Simulation summary

## Ta3Fe in Fm-3m
WC results
remark: doubtful: it includes the strain energy of another functional's geometry
mixing energy relative to Ta and Fe in the Im3̄m structure: -10.12 meV/atom

## TaFe in Pm3̄m, cubic
EAM (force field) results
mixing energy relative to Ta and Fe in the Im3̄m structure: -425.7 meV/atom